DFT results

1. •Si≡Si3 defect near the SiO2/Si(001) interface, 0.8 Å on the silicon side of interface no. 2: r²SCAN (remark: one site in one model; the same calculation in HSE06 failed its lab check) transition level above valence band of Si (0/-1) 0.58 eV